Computed values

Calculations on Sn replacing Mg in MgZrCo4 in No. 216 (on 1 of 4 sublattice sites) with r2SCAN+rVV10 yield a mean density of states in a window of roughly ±0.4 eV centred on EF of 0.896 states/eV per atom, a spin polarisation of the electronic states near the Fermi level of -48.32 %, a total magnetic moment per cell of 21.58 μB and a largest on-site spin moment of 1.661 μB.
Calculations on Co3In2O8 in No. 12 with LDA yield a mean density of states in a window of roughly ±0.4 eV centred on EF of 0.591 states/eV per atom, a spin polarisation of the electronic states near the Fermi level of -33.74 % and a largest on-site spin moment of 0.352 μB.
With BLYP, we obtain for CoPtCu5 in No. 8 a mean density of states in a window of roughly ±0.4 eV centred on EF of 0.533 states/eV per atom, a spin polarisation of the electronic states near the Fermi level of -36.87 % and a largest on-site spin moment of 1.512 μB.
With r2SCAN+rVV10, we obtain for Zr2NbSi2 in P4/mbm a mean density of states in a window of roughly ±0.4 eV centred on EF of 0.458 states/eV per atom.
Calculations on a neutral Sc-on-P antisite in Sc2Rh5P2 in No. 123 (supercell of 36 atoms) with HSE06 yield a mean density of states in a window of roughly ±0.4 eV centred on EF of 0.381 states/eV per atom.
Calculations on Li replacing Nb in A15 Nb3Te (8.33% Li doping) with r2SCAN yield a mean density of states in a window of roughly ±0.4 eV centred on EF of 0.557 states/eV per atom.
Calculations on Cu replacing Sc in ScTe (scandium monotelluride) in No. 194 (on 1 of 16 sublattice sites) with HSE06 yield a mean density of states in a window of roughly ±0.4 eV centred on EF of 0.434 states/eV per atom.
Calculations on a neutral Ti-on-Al antisite (site 1 of 3) in TiRu6Al5 in No. 139 (supercell of 24 atoms) with PBEsol yield a mean density of states in a window of roughly ±0.4 eV centred on EF of 0.663 states/eV per atom.
With HSE06, we obtain for Bi replacing vanadium in VSi2 (vanadium disilicide) in No. 153 (on 1 of 9 sublattice sites) a mean density of states in a window of roughly ±0.4 eV centred on EF of 0.286 states/eV per atom.
With HSE06, we obtain for Hf replacing Zr (site 4 of 4) in Zr5Te6 in No. 164 (on 1 of 15 sublattice sites) a mean density of states in a window of roughly ±0.4 eV centred on EF of 0.413 states/eV per atom.
Calculations on HfTiMn4 in No. 216 with PBEsol yield a mean density of states in a window of roughly ±0.4 eV centred on EF of 1.223 states/eV per atom, a spin polarisation of the electronic states near the Fermi level of 21.34 % and a largest on-site spin moment of 0.685 μB.
With SOGGA, we obtain for a neutral Co vacancy defect (next to 7 Al, 6 Co and 1 Nb) in NbCo6Al5 in No. 65 (supercell of 36 atoms) a mean density of states in a window of roughly ±0.4 eV centred on EF of 0.587 states/eV per atom, a spin polarisation of the electronic states near the Fermi level of 11.19 %, a total magnetic moment per cell of 3.251 μB and a largest on-site spin moment of 0.404 μB.
With optPBE-vdW, we obtain for FeIr4Co3 in No. 12 a mean density of states in a window of roughly ±0.4 eV centred on EF of 1.416 states/eV per atom, a spin polarisation of the electronic states near the Fermi level of -2.12 % and a largest on-site spin moment of 2.431 μB.
Calculations on a neutral Cu vacancy defect in Pt8PdCu2 in No. 2 (supercell of 33 atoms) with HSE06 yield a mean density of states in a window of roughly ±0.4 eV centred on EF of 0.770 states/eV per atom.
Calculations on Zr4GaPN2 in No. 187 with LDA yield a mean density of states in a window of roughly ±0.4 eV centred on EF of 0.304 states/eV per atom.
With r2SCAN, we obtain for Al replacing Cr in Z phase (NbCrN) (on 1 of 8 sublattice sites) a mean density of states in a window of roughly ±0.4 eV centred on EF of 0.397 states/eV per atom.